## tetragonal AlAu₃Sr₂Ge₄ (space group #115)
MS-B86bl results
density of states within about 0.2 eV of the Fermi level: 0.296 states/eV per atom

## Ti4CrN4 (space group I4/m)
HISS results
density of states within about 0.2 eV of the Fermi level: 0.323 states/eV per atom
spin polarisation near the Fermi level: -4.39 %
largest spin moment on one atom: 2.875 μB

## tetragonal Au₅Rh₃ (space group #119)
DFT-HSE06 results
density of states within about 0.2 eV of the Fermi level: 0.554 states/eV per atom

## VCu2Ge (space group I4/mmm)
DFT-PBEsol results
density of states within about 0.2 eV of the Fermi level: 0.846 states/eV per atom
mean Fermi velocity: 3.283 10⁵ m/s

## tetragonal InCuPd₂ (space group #123)
DFT-r2SCAN results
density of states within about 0.2 eV of the Fermi level: 0.207 states/eV per atom
mean Fermi velocity: 6.292 10⁵ m/s

## tetragonal LaCaSe₂ (space group #123), -1.5% (001) biaxial strain
DFT-r2SCAN results
density of states within about 0.2 eV of the Fermi level: 0.333 states/eV per atom
mean Fermi velocity: 7.251 10⁵ m/s
energy relative to the unstrained cell: 6.684 meV/atom
mean in-plane stress, positive in tension: -2.716 GPa

## orthorhombic PtMo (space group #51), (001)-plane biaxial strain: +3%, cell clamped out of plane
r2SCAN+rVV10 results
density of states within about 0.2 eV of the Fermi level: 0.756 states/eV per atom
mean Fermi velocity: 3.587 10⁵ m/s

## Pt2Pd3 (space group I4/mmm)
OFR2 results
density of states within about 0.2 eV of the Fermi level: 1.942 states/eV per atom

## PtCu3Al (space group Imm2), +3.38% shear strain between [001] and [100]
DFT-r2SCAN results
density of states within about 0.2 eV of the Fermi level: 0.295 states/eV per atom
energy relative to the unstrained cell: 2.347 meV/atom
shear stress: 1.766 GPa

## SrCu2PbSb2 (space group P-3m1)
DFT-PBEsol results
density of states within about 0.2 eV of the Fermi level: 0.188 states/eV per atom
shear modulus (Hill average): 28.81 GPa
Young's modulus (Hill average): 74.07 GPa
elastic constant C11: 115.5 GPa
elastic constant C12: 54.43 GPa
elastic constant C13: 37.46 GPa

## Sc2SbBi (space group R-3m)
rSCAN results
density of states within about 0.2 eV of the Fermi level: 0.163 states/eV per atom
mean Fermi velocity: 6.554 10⁵ m/s

## tetragonal WTa₂Ge₂ (space group #127)
DFT-r2SCAN results
density of states within about 0.2 eV of the Fermi level: 0.489 states/eV per atom